Computed values

With hybrid DFT (HSE06), we obtain for ThICl$_3$ in C2/m a calculated least direct gap of 4.37 eV, a calculated band gap with spin-orbit coupling of 4.01 eV and a calculated least direct gap with spin-orbit coupling of 4.17 eV.
With r²SCAN+rVV10, we obtain for MgMoTeO6 in P21212 a calculated least direct gap of 3.40 eV and a calculated band gap with spin-orbit coupling of 3.29 eV.